First-principles data

PBEsol on HSE06 geometries predicts that a defect pair of a Ge-for-Al substitution and a Ge-for-Al substitution in α-aluminium oxide (charge +1, spin 1/2, about C3 symmetry, nucleus: Ge with 3 O at 1.89 Å, part of the defect and with the most spin) (remark: this charge is never the stable one) has a quadrupole coupling eQVzz/h of ⁷³Ge of -21.7 MHz and a net spin on the atom (in its Voronoi cell) of 0.377 electrons. HSE gives Sb on Ge's site next to a vacancy of Ge in rutile GeO2 in P42/mnm (charge -2, spin 1/2, about C1 symmetry, nucleus: Ge with 6 O at 1.87 to 1.94 Å, 3.27 Å from the atom with the most spin) a quadrupole coupling eQVzz/h of ⁷³Ge of 17.8 MHz, a field-gradient asymmetry η of 0.77, a net spin on the atom (in its Voronoi cell) of -0.001 electrons and a net p spin on the atom (in its PAW sphere) of -0.001 electrons. r²SCAN on HSE06 geometries predicts that a defect pair of a S-for-N substitution and a Ge-for-Al substitution in AlN (aluminium nitride) (charge -1, spin 1/2, about Cs symmetry, nucleus: Ge with 2 N at 2.00 Å, 1 S at 2.52 Å and 2 Al at 2.58 Å, part of the defect and with the most spin) has a quadrupole coupling eQVzz/h of ⁷³Ge of 67.3 MHz and a net spin on the atom (in its Voronoi cell) of 0.404 electrons. PBEsol on HSE06 geometries gives a defect pair of a Ge-for-Si substitution and a C-for-Si substitution in β-trisilicon tetranitride (charge +1, spin 1/2, about C1 symmetry, nucleus: Ge with 4 N at 1.80 to 1.90 Å, part of the defect, 3.34 Å from the atom with the most spin) a quadrupole coupling eQVzz/h of ⁷³Ge of -24.3 MHz and a net spin on the atom (in its Voronoi cell) of 0.000 electrons. HSE predicts that Ge on Y's site next to interstitial H in cubic Y2O3 in Ia-3 (charge -1, spin 1/2, on the Y site with 6 O at a mean 2.28 Å, about C1 symmetry, nucleus: Ge with 2 O at 1.92 to 1.93 Å, part of the defect and with the most spin) (remark: this charge is never the stable one) has a quadrupole coupling eQVzz/h of ⁷³Ge of 56.2 MHz, a field-gradient asymmetry η of 0.49, a net spin on the atom (in its Voronoi cell) of 0.452 electrons, a net p spin on the atom (in its PAW sphere) of 0.270 electrons and a net d spin on the atom (in its PAW sphere) of 0.003 electrons. HSE predicts that Fe on Ga's site next to Ge on Ga's site in β-Ga2O3 in C2/m (charge +1, spin 5/2, on the Ga site with 4 O at a mean 1.84 Å and the Ga site with 6 O at a mean 2.00 Å, about C1 symmetry, nucleus: Ge with 4 O at 1.75 to 1.77 Å, part of the defect, 3.51 Å from the atom with the most spin) (remark: the sign means little, as η is near 1) has a quadrupole coupling eQVzz/h of ⁷³Ge of 19.3 MHz and a field-gradient asymmetry η of 0.96. HSE gives a defect pair of a Ge-for-Ga substitution and a Ca-for-Ga substitution in GaN (gallium mononitride) (charge +1, spin 1/2, about C1 symmetry, nucleus: Ge with 4 N at 1.83 to 1.89 Å, part of the defect, 4.92 Å from the atom with the most spin) a quadrupole coupling eQVzz/h of ⁷³Ge of 15.8 MHz, a field-gradient asymmetry η of 0.14 and a net spin on the atom (in its Voronoi cell) of 0.000 electrons. r²SCAN on HSE06 geometries predicts that a defect pair of a Ge-for-Si substitution and a Ga-for-Si substitution in α-quartz silicon(IV) oxide in P3_221, No. 154 (charge 0, spin 1/2, about C1 symmetry, nucleus: Ge with 4 O at 1.71 to 1.81 Å, part of the defect, 1.81 Å from the atom with the most spin) (remark: HSE06, which gave the structure, may spread the hole too far) has a quadrupole coupling eQVzz/h of ⁷³Ge of -30.2 MHz and a net spin on the atom (in its Voronoi cell) of -0.011 electrons.